Computed values

Compound & Space group & Functional & Volume [Å³/atom] \\
\hline
In₃Li & Pm3̄m & DFT (PBEsol) & 22.5 \\